Simulation summary

Formula; Symmetry; Case; Theory; Remark; Result
gaseous SbOF2; -; name: difluorooxoantimony; ωB97M-V without VV10//ωB97X-D3(BJ); not checked against measurements; average static electronic dipole polarizability 6.15 Å^3
wurtzite GaN; P63mc; Si on Ga's site, charge +1, no free-carrier scattering, 1e20 defects/cm³, averaged over directions; PBEsol (partly with r2SCAN force constants) + T-matrix and Boltzmann transport; "the same calculation in r2SCAN missed its lab check on dopants that give free carriers; the defect's scattering is probably a little low"; "suppression of the phonon thermal conductivity at 300 K 31 %; 1/κ_defective − 1/κ_pristine at 300 K 2.0 m K/kW"
penetration of atomic hydrogen into the silicon-terminated (111) surface of CoSi2; -; θ_H = 2.0 atoms/nm², lowest surface minimum → lowest subsurface minimum ≤ 2.58 Å deep, tunneling excluded; r2SCAN+rVV10 + harmonic transition-state theory on rescaled rev-vdW-DF2 geometries and vibrations; "not checked against measurements; the thin clean slab is slightly more stable with its upper planes slid"; "log₁₀ k (T = 200 °C, k in s⁻¹) -2.4; log₁₀ k (T = 300 °C, k in s⁻¹) 0.3; log₁₀ k (T = 400 °C, k in s⁻¹) 2.2"
interstitial H in amorphous Ga-Zn-O with an Ga/Zn atomic ratio of 1/2; -; Δμ = 0 relative to ½H2, EF = CBM, sample 2 with 156 atoms; HSE06 hybrid DFT; "a learned potential made the glass; the activation energy is too high, to judge by measurements"; E_f + Em (lowest formation energy, long-range migration barrier), q = +1 0.54 eV
zincblende GaAs; #216; substitutional Ir impurity at the Ga site; DD-RSH-CAM; -; 300 K emission peak width (FWHM) for capture of a VBM hole by the -1 charge state 0.23 eV
amorphous indium gallium zinc oxide with an atomic ratio of In:Ga:Zn = 3:1:1; -; "Zn atom (bonded to 4 O; 3.42 Å from the defect) at an O vacancy holding one H (charge +1; as H on metal; the missing O was bonded to 2 In and 1 Zn; nearest metals In at 1.8 Å, Zn at 1.9 Å, In at 2.1 Å, In at 3.3 Å and Zn at 3.4 Å)"; LAK on r2SCAN geometries; "such values missed their lab check; a learned potential made the glass; includes a lasting rearrangement of the glass"; ⁶⁷Zn NQCC (C_Q) 31.4 MHz
methylated amorphous SiO2 (a model of SiOCH), with 2.8 Si-CH3 and 1.4 OH per nm², carrying the product of O-H* + Ru(EtCp)2 → O-Ru(EtCp)* + EtCpH; -; reaction Ru(EtCp)* + H2 → RuH* + EtCpH, lateral cell area 1.45 nm², under 10 Pa of gas; transition-state theory on rev-vdW-DF2//r2SCAN+rVV10; "not checked against measurements; one patch of a glass that a learned potential made; the precursor's own reaction is doubtful; the slab may have a lower form"; "−kB d ln k_des/d(1/T) of the gaseous product at 250 °C 2.08 eV; log10 of the rate coefficient for desorption of the gaseous product in s⁻¹ at 250 °C -1.0"
3C-SiC; -; substitutional N impurity at the C site, best-case growth conditions for incorporation, μ_N = -2.23 eV and μ_C = -0.59 eV with the elemental standard states as zero; r2SCAN with HSE06 band edges; not checked against measurements; "formation energy in the +1 charge state with the Fermi level at the valence band maximum -1.24 eV; defect formation energy E^f for a mid-gap Fermi level -0.13 eV"
gaseous PO(OMe)2⁺; -; singlet, cation of: dimethoxooxophosphorus; ωB97X-D3(BJ); -; "net atomic charge of phosphorus in the Hirshfeld scheme 0.79 e; Hirshfeld charge q of the O atom bonded only to the central P -0.24 e; Hirshfeld charge on each methoxy ligand 0.23 e"
reaction Ni(tmeda)Cl2* → Ni(CH3N(CH2)CH2CH2N(CH3)CH3)Cl2* + H* on Ni/Si-terminated NiSi(111) precovered with 2.6 Si per nm²; -; 1.54 nm² cell, tmeda: tetramethylethylenediamine; harmonic transition-state theory on optB88-vdW//rev-vdW-DF2; "the same calculation in rev-vdW-DF2 missed its lab check on clean surfaces' barriers; may be too fast, as any rise to the separated fragments isn't counted"; reactive sticking coefficient at 300 °C (log10) -2.3
clean (100)-oriented TiN surface; -; "reaction RuCp2 → C10H9Ru* + H* (by C-H scission, with the H going to the surface's N; RuCp2 = bis(cyclopentadienyl)ruthenium) at a full inhibitor layer of butylphosphonic acid (bound by BuPO3H2 → PC4H10O3* + ½ H2; 5.6 per nm²), lateral cell area 1.78 nm², under 10 Pa of gas"; transition-state theory on rev-vdW-DF2//r2SCAN+rVV10; "not checked against measurements; a surface atom is drawn up, over an unknown barrier; from a constrained structure, not a true saddle; its electronic state is in doubt; with estimated vibrations"; log10(k/s⁻¹) from the adsorbed state at 250 °C -127.8
In-doped wurtzite GaN with In on 8.33% of cation sites; -; stress-free, Ga44In4N48 SQS supercell, one configuration; r2SCAN+rVV10; -; "effective coordination number of gallium 4.0; mean Ga bond length 1.948 Å; effective coordination number of indium 4.0; mean In bond length 2.113 Å; effective coordination number of nitrogen 3.9; mean N bond length 1.957 Å"
Mo(110), with half a layer of O in threefold hollows (2×1); -; Si atom (bonded to 4 F, and to O of the surface) of intact adsorbed SiF4, coverage 0.89 per nm²; PBEsol ΔSCF on r2SCAN+rVV10 geometries; "not checked against measurements; partly dissociated, with a bond stretched by over 18%; at best metastable, as a reacted form is lower"; Si 2p3/2 binding energy shift relative to Si bonded to 4 F in gas-phase SiF4, with the work function of the adsorbate-free surface added -3.33 eV
diffusion of S along the fcc Ag Σ5 (210)[001] symmetric tilt GB; -; -; r2SCAN meta-GGA; this method missed its lab check; activation energy for migration of the S interstitial or interstitialcy along [1-20] 0.36 eV
gas-phase dissociative ionization e⁻ + SiCl3(dmp) → SiCl2(dmp) + Cl⁺ + 2 e⁻; -; dmp: 3-dimethylaminopropyl; B2GP-PLYP-D3(BJ)//ωB97X-D3(BJ); not checked against measurements; Eth (thermochemical, 0 K) 17.33 eV
amorphous In-Ga-Zn oxide (In:Ga:Zn = 3:1:2); -; O atom (neighbours Zn at 1.96 Å (which has 4 O), In at 2.07 Å (5 O), In at 2.34 Å (6 O)), defect-free, quenched sample 3, 1 eV broadening, energy scale calibrated to ZnO's measured peak; r2SCAN with a full core hole; "not checked against measurements; a learned potential made the glass"; "absolute height of the 1st of 3 peaks in the oxygen K-edge absorption spectrum 0.81 Mb; O K-edge XANES peak height (absolute cross section, 2nd of 3 peaks) 0.90 Mb; peak absorption cross section σ_peak at the oxygen K edge (3rd peak out of 3) 0.41 Mb"
single adatom of Ru at a step of type A (square microfacet) on Cu(111); -; -; RPBE; the adatom is metastable, as it's lower once it enters or rearranges the surface; energy change for attachment to the step from the lower terrace, relative to the terrace site -0.898 eV
polar orthorhombic (Pca21) ZrO2 with Zn on 9.38% of the cation sites and compensating vacancies on 4.69% of the O sites; -; stress-free, one quasi-random Zr29Zn3O61 cell; HSE06 hybrid DFT; not checked against measurements; calculated E_gap (counting any defect levels) 5.2 eV
third transition state in the aqueous cleavage of the Si-Si bond of SiH-Si at a corner of a ten-atom cage cut from silicon and capped with H, as on a (111) face (a cluster model of silicon) by water; -; "3 further explicit waters, in pure water, associative path; at this point: 2 H transfers"; B3LYP-D4/C-PCM; -; "Si–Si distance to the leaving group 4.110 Å; magnitude of the imaginary vibrational frequency 947 cm^-1"
TiAlN2; #141; Ni diffusion by exchange with a vacancy, alloy with ordered site occupancy, diffusing atom at a N lattice site, forming a pair with a missing N atom; optB86b-vdW on r2SCAN geometries; not checked against measurements; solute–vacancy binding enthalpy at 0 K (positive when the pair is bound) 0.83 eV
clean (111) surface of bixbyite In2O3; -; reaction In* + H(Me2amd)(g) → In(Me2amd)* + H* (on O) (Me2amd = N,N'-dimethylacetamidinate) at a top In atom (originally bonded to 5 O), lateral cell area of 1.78 nm²; r2SCAN+rVV10; not checked against measurements; reaction energy ΔE for taking up the ligand -1.87 eV
gaseous PH2(CF3)⁺; -; doublet, cation of: (trifluoromethyl)phosphine; ωB97X-D3(BJ); -; "net atomic charge of phosphorus in the Hirshfeld scheme 0.56 e; Hirshfeld charge per H atom 0.12 e; Hirshfeld charge q(CF₃) 0.20 e; Hirshfeld spin density on P 0.83; Hirshfeld spin population ρ_spin of each H 0.04; Hirshfeld spin population on the CF3 ligand 0.10"
amorphous indium gallium zinc oxide with an atomic ratio of In:Ga:Zn = 1:1:2; -; O atom (bonded to 3 In and 1 Zn at 1.96 to 2.27 Å), defect-free, melt-quenched sample 3; r2SCAN meta-GGA; "such values missed their lab check; a learned potential made the glass; the sign means little, as η is near 1"; "¹⁷O quadrupolar coupling constant C_Q -1.46 MHz; EFG asymmetry parameter η 0.98"
amorphous InGaZnO4; -; "O atom (bonded to 1 In and 2 Ga; 3.68 Å from the defect) at interstitial H (charge +1; as a hydroxyl; nearest metals Ga at 2.6 Å, In at 2.6 Å, Zn at 2.6 Å, Zn at 2.9 Å and Ga at 3.2 Å)"; r2SCAN meta-GGA; "such values missed their lab check; a learned potential made the glass; includes a lasting rearrangement of the glass"; "¹⁷O quadrupolar coupling constant C_Q 5.30 MHz; EFG asymmetry parameter η 0.43"